Computed values

With GGA-PBE, we obtain for Hf3TiN4 [I4/mmm] (+2.4% biaxial strain in the (001) plane) (remark: doubtful) an energy relative to the unstrained cell of 23.30 meV/atom. Calculations on Ge$_{2}$InSbTe$_{5}$ [Cm] (+4.5% biaxial strain parallel to (100), zero out-of-plane strain) with SevenNet-0 (machine-learned potential) yield an energy relative to the unstrained cell of 22.80 meV/atom and a mean in-plane stress, positive in tension of 2.197 GPa. With GFN1-xTB (tight binding), we obtain for a 2D form of ordered W$_{0.5}$Mo$_{0.5}$S$_{2}$ (in-plane ε$_{xx}$ = ε$_{yy}$ = +0.5%) an energy relative to the unstrained cell of 0.575 meV/atom and a mean in-plane stress, positive in tension of 0.598 N/m. Calculations on L12 FeNi$_{3}$ (+0.5% axial strain in the [111] direction) with EAM (force field) yield an energy relative to the unstrained cell of 0.444 meV/atom and a uniaxial stress, positive in tension of 2.712 GPa. Calculations on SrSnO$_{2}$ [P2$_{1}$/m] (+1.5% shear, axes [001] and [010]) with GGA-PBEsol yield an energy relative to the unstrained cell of 0.447 meV/atom, a shear stress of 0.460 GPa and a hole mass (harmonic mean over directions) of 2.955 m_e. Calculations on ordered Ta$_{0.25}$Nb$_{0.75}$Co$_{2}$ [R3m] (+2% biaxial strain parallel to (0001), zero out-of-plane strain) with GGA-PBE (remark: doubtful) yield an energy relative to the unstrained cell of 15.54 meV/atom. With GFN1-xTB (tight binding), we obtain for BN [P-6m2] ((0001) plane strained biaxially by +4.5%) an energy relative to the unstrained cell of 110.3 meV/atom and a mean in-plane stress, positive in tension of 38.52 GPa. Calculations on ordered MoS$_{1.5}$Te$_{0.5}$ [P3m1] (+1.5% uniaxial deformation along [0001], cell otherwise fixed) with PBE+D3(BJ) yield an energy relative to the unstrained cell of 0.645 meV/atom and a uniaxial stress, positive in tension of 0.921 GPa. With GGA-PBE, we obtain for Y$_{2}$Sc$_{4}$AlN$_{7}$ [Imm2] (+2% axial strain in the [100] direction) an energy relative to the unstrained cell of 4.944 meV/atom and a uniaxial stress, positive in tension of 6.570 GPa. With GGA-PBE, we obtain for α-quartz GeO$_{2}$ [P3$_{2}$21] ((10-10) plane strained biaxially by +2%) an energy relative to the unstrained cell of 2.645 meV/atom and a mean in-plane stress, positive in tension of 1.688 GPa. Calculations on Sc$_{5}$AlN$_{6}$ [C2/m] ((001) plane strained biaxially by -1.5%) with GGA-PBEsol yield an energy relative to the unstrained cell of 7.587 meV/atom and a mean in-plane stress, positive in tension of -7.550 GPa. With PET-OMat-S (machine-learned potential), we obtain for Fe3Co2 [C2/m] (-1% biaxial strain in the (010) plane) an energy relative to the unstrained cell of 1.604 meV/atom and a mean in-plane stress, positive in tension of -2.286 GPa.